First-principles data

Within GGA-PBEsol, a neutral Ni vacancy in NiAg2Cu5 (space group Pmmm) (32-atom cell) is found to have a D(E) averaged from about 0.4 eV below to about 0.4 eV above E$_F$ of 0.415 states/eV per atom.
The (110) surface of InAlAsSb (space group Pmn21) (15.0 Å film) was studied in optB86b-vdW, where its E$_{vac}$ − E$_{VBM}$ equals 5.03 eV.
Within vdW-DF, a neutral missing Y atom (V$_\text{Y}$) in trigonal Y$_3$AgIn$_5$ (space group P31m, trigonal) (27-atom supercell, referenced to the pure elements) (remark: doubtful: it includes the strain energy of another functional's geometry) is found to have a formation enthalpy of 1.79 eV.
Within MACE-MPA-0 (machine-learned potential), orthorhombic YLu$_3$S$_3$O$_4$ (space group Amm2, orthorhombic) is found to have a K$_0$ of 94 GPa.